| crystal | case | functional | d$_{TS}$(S–C) of the bond cleaved in the reaction [Å] | TS imaginary frequency (lower bound) [cm^-1] | zero-point energy (ZPE) correction to the activation barrier [eV] |
|---|---|---|---|---|---|
| bare TiN(100) slab | reaction 2 C2H5S* → C4H10S* + S* at a full inhibitor layer of ethanethiol (bound by EtSH → C2H5S* + ½ H2; 5.0 per nm²), A = 1.78 nm² per cell | r2SCAN+rVV10 | 2.59 | 430 | -0.06 |
| bare NiAl(110) slab | reaction C4H9S* → C4H9* + S* at a full inhibitor layer of butanethiol (bound by BuSH → C4H9S* + ½ H2; 6.5 per nm²), A = 0.92 nm² per cell | r2SCAN+rVV10 | 2.31 | 267 | -0.06 |